Within r²SCAN+rVV10, a Sr2NI(0001)/In2Ge2O7(110) junction is found to have a work of interfacial separation of 0.309 J/m^2, a shortest interfacial contact distance of 3.10 Å and an interfacial dipole of -1.21 eV.
Within r²SCAN+rVV10, a Bi2Ru2O7(111)/NiSi2(111) junction is found to have a work of interfacial separation of 3.11 J/m^2, a shortest interfacial contact distance of 1.65 Å and a contact potential difference Φ(Bi2Ru2O7) − Φ(NiSi2) of 0.801 eV.
Within r²SCAN+rVV10 with HSE06 band edges, a BeSe(111)A/hexagonal Si3N4(0001) junction is found to have a ΔE_v (BeSe relative to Si3N4) of -0.306 eV and a ΔE_c (BeSe relative to Si3N4) of -2.76 eV.
a Ge(100)/BaAgP(10-10) junction was studied in r²SCAN+rVV10 with HSE06 band edges, where its ΔE_v (Ge relative to BaAgP) equals 0.114 eV and its ΔE_c (Ge relative to BaAgP) equals 0.0503 eV.
Within r²SCAN+rVV10 with HSE06 band edges, a PbI2/SiH heterobilayer (remark: this method failed a lab check: barrier for holes) is found to have a ΔE_v (SiH relative to PbI2) of 1.23 eV.
Within r²SCAN with HSE06 band edges, LuTa in contact with Al2O3 (remark: a learned potential made the glass; doubtful) is found to have a hole barrier height of 4.80 eV.
Within r²SCAN+rVV10 with HSE06 band edges, P2/c InNbO4(11-1) on C2/c Rb2PaF7(001) is found to have a ΔE_v (InNbO4 relative to Rb2PaF7) of 1.83 eV and a ΔE_c (InNbO4 relative to Rb2PaF7) of 0.778 eV.
I4/mmm TaNi2(110) on Fm-3m K2O(111) was studied in r²SCAN+rVV10 with HSE06 band edges (remark: this method failed a lab check: a barrier's change between two metals on one substrate), where its electron barrier height equals -0.222 eV and its hole barrier height equals 3.44 eV.
Within r²SCAN+rVV10 with HSE06 band edges, Mg(0001) on top of RuAl2(001) (remark: this method failed a lab check: a barrier's change between two metals on one substrate) is found to have an electron barrier height of 0.711 eV and a hole barrier height of -0.117 eV.
In0.1875Al0.5Ga0.3125As/GaAs on GaAs(110) was studied in HSE06+SOC, where its ΔE_c (GaAs relative to In0.1875Al0.5Ga0.3125As) equals -0.265 eV, its ΔE_v (In0.1875Al0.5Ga0.3125As relative to GaAs) equals -0.171 eV, its calculated E_g(In0.1875Al0.5Ga0.3125As) equals 1.74 eV and its calculated E_g(GaAs) equals 1.30 eV.
Within r²SCAN+rVV10, P63mc CdSe(10-10) on C2/c SrGeO3(10-1) is found to have a work of interfacial separation of 0.513 J/m^2, a shortest interfacial contact distance of 2.19 Å and an interfacial dipole of 0.245 eV.
Within r²SCAN+rVV10, a CoGa(110)/WC(10-10) junction is found to have a work of interfacial separation of 3.71 J/m^2, a shortest interfacial contact distance of 1.89 Å and a contact potential difference Φ(CoGa) − Φ(WC) of -0.470 eV.
Within r²SCAN+rVV10, an Ag2BaGeS4(100)/GaAs(111)A junction, fit 2 is found to have a work of interfacial separation of 0.807 J/m^2, a shortest interfacial contact distance of 2.36 Å and an interfacial dipole of 0.206 eV.
a WO3(001)/Bi2Te3(0001) junction was studied in r²SCAN+rVV10, where its work of interfacial separation equals 0.211 J/m^2, its shortest interfacial contact distance equals 3.07 Å and its interfacial dipole equals 1.02 eV.
Within r²SCAN+rVV10, a TlBr(110)/hexagonal MoTe2(0001) junction is found to have a work of interfacial separation of 0.316 J/m^2, a shortest interfacial contact distance of 3.64 Å and an interfacial dipole of 0.170 eV.
the 1L-SnSe2/Cu(110) interface was studied in r²SCAN+rVV10 (remark: the sheet didn't stay whole), where its energy per unit area to separate the interface into unrelaxed slabs equals 3.52 J/m^2, its height of the monolayer above the substrate surface equals 1.56 Å, its contact work function equals 4.50 eV and its sheet-induced vacuum level shift equals 0.844 eV.